Simulation summary

TiSiO4 (I41/amd); r²SCAN; volume 9.7 Å^3/atom
Ga4LuTi2 (No. 139), +3.6% uniaxial strain along [001], other dimensions held; PBEsol; density of states within about 0.2 eV of the Fermi energy 0.840 states/eV per atom; energy difference ΔE with respect to the unstrained lattice 11.10 meV atom⁻¹; σ_uniaxial (tensile > 0) 5.636 GPa
O5Sc2Si (No. 141); evGW@r2SCAN; calculated E_gap 6.52 eV
FeSi (Pm-3m), +3% biaxial strain in the (001) plane; HISS; density of states within about 0.2 eV of the Fermi energy 0.048 states/eV per atom; energy difference ΔE with respect to the unstrained lattice 36.41 meV atom⁻¹; average in-plane stress (tensile positive) 19.08 GPa